monoclinic ordered Hf₀.₅Zr₀.₅S₃ (space group Pm); r²SCAN+rVV10 and r²SCAN; strongest Raman line 536 cm-1; strongest Raman line percent of area 35; strongest Raman line efficiency 2800 ×10⁻⁹ per cm per sr; total Raman efficiency 8100 ×10⁻⁹ per cm per sr; mean electronic permittivity 6.89
trigonal BiSiTe₃ (space group P3̄1m); r²SCAN+rVV10 and r²SCAN; strongest Raman line 111 cm-1; strongest Raman line percent of area 53; strongest Raman line efficiency 40000 ×10⁻⁹ per cm per sr; total Raman efficiency 75000 ×10⁻⁹ per cm per sr; mean electronic permittivity 13.25
orthorhombic Cu₂MgSiSe₂S₂ (space group Fmm2); r²SCAN; strongest Raman line 282 cm-1; strongest Raman line percent of area 29; strongest Raman line efficiency 1600 ×10⁻⁹ per cm per sr; total Raman efficiency 5300 ×10⁻⁹ per cm per sr; mean electronic permittivity 6.59
tetragonal ordered Mg₀.₅Hg₀.₅S (space group P4̄m2); r²SCAN; strongest Raman line 53 cm-1; strongest Raman line percent of area 85; strongest Raman line efficiency 3000 ×10⁻⁹ per cm per sr; total Raman efficiency 3600 ×10⁻⁹ per cm per sr; mean electronic permittivity 5.64
RbCO2N5 (space group Cc); r²SCAN; strongest Raman line 1006 cm-1; strongest Raman line percent of area 15; strongest Raman line efficiency 110 ×10⁻⁹ per cm per sr; total Raman efficiency 760 ×10⁻⁹ per cm per sr; mean electronic permittivity 2.42
Ba2HfZrN4 (space group P4mm); r²SCAN; strongest Raman line 715 cm-1; strongest Raman line percent of area 27; strongest Raman line efficiency 620 ×10⁻⁹ per cm per sr; total Raman efficiency 2300 ×10⁻⁹ per cm per sr; mean electronic permittivity 6.63
monoclinic sodium trititanate (space group P2₁/m); r²SCAN; strongest Raman line 842 cm-1; strongest Raman line percent of area 15; strongest Raman line efficiency 280 ×10⁻⁹ per cm per sr; total Raman efficiency 1900 ×10⁻⁹ per cm per sr; mean electronic permittivity 4.18
BaAg2SnSe3S (space group P1); r²SCAN+rVV10 and r²SCAN; strongest Raman line 208 cm-1; strongest Raman line percent of area 39; strongest Raman line efficiency 6000 ×10⁻⁹ per cm per sr; total Raman efficiency 15000 ×10⁻⁹ per cm per sr; mean electronic permittivity 6.91
ilmenite cadmium titanate (space group R3̄); r²SCAN; strongest Raman line 318 cm-1; strongest Raman line percent of area 27; strongest Raman line efficiency 580 ×10⁻⁹ per cm per sr; total Raman efficiency 2100 ×10⁻⁹ per cm per sr; mean electronic permittivity 5.18
cubic lithium zinc nitride (space group F4̄3m); r²SCAN; strongest Raman line 482 cm-1; strongest Raman line percent of area 87; strongest Raman line efficiency 1300 ×10⁻⁹ per cm per sr; total Raman efficiency 1400 ×10⁻⁹ per cm per sr; mean electronic permittivity 6.44
triclinic GaSeS (space group P1); r²SCAN+rVV10 and r²SCAN; strongest Raman line 86 cm-1; strongest Raman line percent of area 23; strongest Raman line efficiency 5600 ×10⁻⁹ per cm per sr; total Raman efficiency 24000 ×10⁻⁹ per cm per sr; mean electronic permittivity 6.93
BiTa7O19 (space group P6322); r²SCAN; strongest Raman line 62 cm-1; strongest Raman line percent of area 20; strongest Raman line efficiency 420 ×10⁻⁹ per cm per sr; total Raman efficiency 2100 ×10⁻⁹ per cm per sr; mean electronic permittivity 5.45
hexagonal ordered BaGe₂.₅Si₁.₅O₉ (space group P6̄); r²SCAN; strongest Raman line 535 cm-1; strongest Raman line percent of area 25; strongest Raman line efficiency 47 ×10⁻⁹ per cm per sr; total Raman efficiency 180 ×10⁻⁹ per cm per sr; mean electronic permittivity 2.94
monoclinic ordered ZnSnAs₀.₅P₁.₅ (space group C2); r²SCAN; strongest Raman line 223 cm-1; strongest Raman line percent of area 21; strongest Raman line efficiency 4000 ×10⁻⁹ per cm per sr; total Raman efficiency 20000 ×10⁻⁹ per cm per sr; mean electronic permittivity 11.18
Nd2Pt2O7 (space group Fd-3m); r²SCAN; strongest Raman line 510 cm-1; strongest Raman line percent of area 35; strongest Raman line efficiency 280 ×10⁻⁹ per cm per sr; total Raman efficiency 800 ×10⁻⁹ per cm per sr; mean electronic permittivity 6.77
Mg5Se4S (space group Immm); r²SCAN; strongest Raman line 294 cm-1; strongest Raman line percent of area 34; strongest Raman line efficiency 12 ×10⁻⁹ per cm per sr; total Raman efficiency 34 ×10⁻⁹ per cm per sr; mean electronic permittivity 5.58
SiO2 (space group Cmc21); r²SCAN; strongest Raman line 206 cm-1; strongest Raman line percent of area 22; strongest Raman line efficiency 9.1 ×10⁻⁹ per cm per sr; total Raman efficiency 42 ×10⁻⁹ per cm per sr; mean electronic permittivity 1.98 [expt.: SiO2 (amorphous): electronic permittivity = 2.15 (high-frequency dielectric constant)]
KAl2(PO4)2(OH)·4H2O (space group Pba2); r²SCAN+rVV10 and r²SCAN; strongest Raman line 3422 cm-1; strongest Raman line percent of area 9; strongest Raman line efficiency 18 ×10⁻⁹ per cm per sr; total Raman efficiency 200 ×10⁻⁹ per cm per sr; mean electronic permittivity 2.43
tetragonal In₂TeSe₄ (space group I4/m); r²SCAN+rVV10 and r²SCAN; strongest Raman line 132 cm-1; strongest Raman line percent of area 45; strongest Raman line efficiency 9400 ×10⁻⁹ per cm per sr; total Raman efficiency 21000 ×10⁻⁹ per cm per sr; mean electronic permittivity 9.05
In2S3 (space group I41md); r²SCAN+rVV10 and r²SCAN; strongest Raman line 276 cm-1; strongest Raman line percent of area 43; strongest Raman line efficiency 690 ×10⁻⁹ per cm per sr; total Raman efficiency 1600 ×10⁻⁹ per cm per sr; mean electronic permittivity 4.44 [expt.: In2S3 (I41/amd): electronic permittivity = 6.5]
rhombohedral gallium telluride (space group R3m); r²SCAN+rVV10 and r²SCAN; strongest Raman line 103 cm-1; strongest Raman line percent of area 93; strongest Raman line efficiency 10000 ×10⁻⁹ per cm per sr; total Raman efficiency 11000 ×10⁻⁹ per cm per sr; mean electronic permittivity 8.56 [expt.: GaTe (C2/m): electronic permittivity = 6.2]
pseudowollastonite-type strontium germanate (space group C2/c); r²SCAN; strongest Raman line 807 cm-1; strongest Raman line percent of area 32; strongest Raman line efficiency 95 ×10⁻⁹ per cm per sr; total Raman efficiency 300 ×10⁻⁹ per cm per sr; mean electronic permittivity 2.88
tetragonal Li₈N₂Te (space group I4₁md); r²SCAN; strongest Raman line 583 cm-1; strongest Raman line percent of area 20; strongest Raman line efficiency 220 ×10⁻⁹ per cm per sr; total Raman efficiency 1100 ×10⁻⁹ per cm per sr; mean electronic permittivity 5.48
orthorhombic thallium(III) fluoride (space group Pnma); r²SCAN; strongest Raman line 286 cm-1; strongest Raman line percent of area 26; strongest Raman line efficiency 200 ×10⁻⁹ per cm per sr; total Raman efficiency 760 ×10⁻⁹ per cm per sr; mean electronic permittivity 3.46